First-principles data

compound	symmetry	case	functional	remark	result	measured
Pb3SSe2	No. 15	-	HSE06 hybrid DFT	-	lattice parameter a 7.475 angstrom; unit-cell parameter b 12.96 angstrom; lattice constant c 7.476 angstrom	-
Co3Zn2Ge2	No. 166	Rh_Co (11-fold site), site fraction 1/12	r2SCAN meta-GGA	-	lattice parameter a 3.993 angstrom; lattice constant c 19.48 angstrom; ⟨dNN⟩ (dopant site, 11-fold coordination) 2.590 angstrom; relative change in volume per atom 1.640 %	-
Au3InBi2	No. 63	-	r2SCAN meta-GGA	-	lattice parameter a 13.65 angstrom; unit-cell parameter b 7.778 angstrom; lattice constant c 5.578 angstrom; crystallographic density Dx 12.60 g cm⁻³; average nearest-neighbor distance 2.858 angstrom; average distance between Bi and its 6 nearest neighbours 3.009 angstrom	-
CaPt3B	No. 99	-	r2SCAN meta-GGA	-	lattice parameter a 3.988 angstrom; lattice constant c 4.937 angstrom	-
β-Al2TiO5	Cmcm	Ni substituting for Al, 8.33% Ni	r2SCAN meta-GGA	doubtful: the run may have ended in a false, metastable or unconverged electronic or spin state	lattice parameter a 3.596 angstrom; unit-cell parameter b 9.384 angstrom; lattice constant c 9.690 angstrom; ⟨dNN⟩ (dopant site, 6-fold coordination) 1.995 angstrom; relative change in volume per atom 0.718 %	-
HfSn2Pt2S10	P3m1	Sb substituting for Sn (site 1 of 2), 1 in 6	r2SCAN+rVV10	-	lattice parameter a 3.610 angstrom; lattice constant c 28.13 angstrom; ⟨dNN⟩ (dopant site, 6-fold coordination) 2.608 angstrom; relative change in volume per atom 0.392 %	-
scheelite-type YVO4	I41/a	Ir substituting for V, 12.5% Ir	HSE06 hybrid DFT	-	lattice parameter a 5.032 angstrom; lattice constant c 11.20 angstrom; ⟨dNN⟩ (dopant site, 4-fold coordination) 1.856 angstrom; relative change in volume per atom 0.607 %	-
chalcopyrite silver aluminum disulfide	-	-	r2SCAN meta-GGA	-	lattice parameter a 5.730 angstrom; lattice constant c 10.35 angstrom	a = 5.707, c = 10.28 Å (chalcopyrite, 298 K)
cooperite (platinum monosulfide)	-	P_S, +1.5% biaxial strain in the (001) plane, 1/16 doping	DFT (PBEsol)	-	lattice parameter a 3.522 angstrom; lattice constant c 6.020 angstrom; ⟨dNN⟩ (dopant site, 4-fold coordination) 2.299 angstrom; relative change in volume per atom 0.401 %	-
Ag2InGaO4	P-3m1	Se substituting for O (next to 1 Ag and 3 Ga), 1 in 16	r2SCAN meta-GGA	-	lattice parameter a 3.181 angstrom; lattice constant c 12.83 angstrom; ⟨dNN⟩ (dopant site, 4-fold coordination) 2.374 angstrom; relative change in volume per atom 4.984 %	-
HfNi2Si2	No. 139	Ga_Ni, site fraction 1/10	r2SCAN meta-GGA	-	lattice parameter a 3.715 angstrom; lattice constant c 9.796 angstrom; ⟨dNN⟩ (dopant site, 4-fold coordination) 2.399 angstrom; relative change in volume per atom 1.346 %	-
TaMo10	No. 12	-	r2SCAN meta-GGA	-	lattice parameter a 13.04 angstrom; unit-cell parameter b 4.470 angstrom; lattice constant c 6.891 angstrom; crystallographic density Dx 10.88 g cm⁻³; average nearest-neighbor distance 2.720 angstrom; interaxial angle β in the conventional cell 120.0 deg	-
SnPSe3	No. 7	Te_Se (site 6 of 6), with 4.17% tellurium	DFT (PBEsol)	doubtful: the cells may differ in a second way, such as a distortion that only some of them made, so their differences needn't come from the stated change	lattice parameter a 6.890 angstrom; unit-cell parameter b 7.622 angstrom; lattice constant c 11.56 angstrom; relative change in volume per atom 1.169 %	-
Ge3Si6C	No. 44	-	r2SCAN meta-GGA	-	lattice parameter a 3.732 angstrom; unit-cell parameter b 3.738 angstrom; lattice constant c 26.57 angstrom	-
Ga3Al3PAs5	No. 25	Hg_Ga (next to 3 As and 1 P), site fraction 1/6	r2SCAN meta-GGA	-	lattice parameter a 3.964 angstrom; unit-cell parameter b 12.07 angstrom; lattice constant c 5.711 angstrom; ⟨dNN⟩ (dopant site, 4-fold coordination) 2.597 angstrom; relative change in volume per atom 1.710 %	-
W3GeSi5	Fmm2	-	r2SCAN meta-GGA	-	lattice parameter a 4.570 angstrom; unit-cell parameter b 13.71 angstrom; lattice constant c 7.863 angstrom	-